compound	space group	system	measured	method	remark	result
BiCuMgS3	P21/m	(001) surface, ending in S over S and Mg, from the bulk band edges	-	DFT-r2SCAN	-	IP 5.16 eV
ZnS	-	Ti migration by the interstitial mechanism, zinc-blende, charge +1, unpaired electrons: 3	-	DFT-HSE06	If the spin changes on the way, to 1 unpaired electrons, the barrier in r2SCAN could be as low as 1.22 eV; If the spin changes on the way, to 1 unpaired electrons, the barrier in HSE06 could be as low as 1.34 eV; this method missed its lab check	migration energy E_m for 3D transport 1.52 eV
wurtzite GaP (10-10) surface	-	outermost layer GaP, subsurface GaP, from the bulk band edges	GaP (F-43m): electron affinity = 4 eV (300 K)	DFT-HSE06	-	electron affinity 3.44 eV
HfSiO4	I41/amd, tetragonal	P_Si center	-	DFT-HSE06	some electrons of P_Si(-3) may be the host's own; some electrons of P_Si(-5) may be the host's own; P_Si(-5) may not be converged	charge-state transition level (3-/5-) referenced to the VBM 6.88 eV; charge-state transition level (3-/5-) under the CBM 0.36 eV